Computed values

1. AlN (space group Pbam), wavelength: 193, thickness: 2000, diameter: 80, bias: 5, gap: HSE06, bands: semilocal: a photodiode's simulation (drift-diffusion, with HSE06's gap and AMSET on r2SCAN's bands) quantum efficiency at 193 nm 100 %